PdNiSn4 in #14, (010) face, slab thickness = 10.4 Å
functional: GGA-PBEsol
remark: doubtful: this method may have relaxed the cell to another structure than the given one
density of electronic states g(E) within roughly 0.2 eV on either side of the Fermi level: 0.438 states/eV per atom

AuAg4In in #12, (100) face, slab thickness = 4.3 Å
functional: r²SCAN+SOC
remark: doubtful
density of electronic states g(E) within roughly 0.2 eV on either side of the Fermi level: 0.347 states/eV per atom

TaNb2Mo3 in #65, (010) face, slab thickness = 4.6 Å
functional: HSE
density of electronic states g(E) within roughly 0.2 eV on either side of the Fermi level: 0.977 states/eV per atom

Ir4Al in #87, (101) face, slab thickness = 9.7 Å
functional: r²SCAN
density of electronic states g(E) within roughly 0.2 eV on either side of the Fermi level: 0.827 states/eV per atom

CaPtAl in #129, (100) face, slab thickness = 8.4 Å
functional: GGA-PBEsol
density of electronic states g(E) within roughly 0.2 eV on either side of the Fermi level: 0.468 states/eV per atom

CoPt3Ni3, (010) film, about 7 Å thick (on the ordered crystal's own axes), with Au for the outermost Pt
functional: r²SCAN
density of electronic states g(E) within roughly 0.2 eV on either side of the Fermi level: 0.939 states/eV per atom
electron spin polarization in an energy window around E_F: -63.86 %
largest local magnetic moment (spin contribution): 2.138 μB

Ti2VIr3 in #123, (101) face, slab thickness = 11.0 Å
functional: BEEF-vdW
density of electronic states g(E) within roughly 0.2 eV on either side of the Fermi level: 0.742 states/eV per atom

WMo2Cr in P4mm, (110) surface, 8.7 Å film
functional: GGA-PBEsol
density of electronic states g(E) within roughly 0.2 eV on either side of the Fermi level: 0.911 states/eV per atom

ScFeIrRh in #216, (110) face, slab thickness = 6.5 Å
functional: r²SCAN
density of electronic states g(E) within roughly 0.2 eV on either side of the Fermi level: 0.571 states/eV per atom
electron spin polarization in an energy window around E_F: -44.85 %
largest local magnetic moment (spin contribution): 3.426 μB

Pt2Ni2Cu5Al in #5, (100) face, slab thickness = 6.3 Å
functional: r²SCAN
density of electronic states g(E) within roughly 0.2 eV on either side of the Fermi level: 0.553 states/eV per atom

La6AuAg2 in P-3m1, (10-10) surface, 9.4 Å film
functional: GGA-PBEsol
density of electronic states g(E) within roughly 0.2 eV on either side of the Fermi level: 1.391 states/eV per atom

ZrTaSi in I4/mmm, (001) surface, 7.3 Å film
functional: GAM
remark: doubtful
density of electronic states g(E) within roughly 0.2 eV on either side of the Fermi level: 0.638 states/eV per atom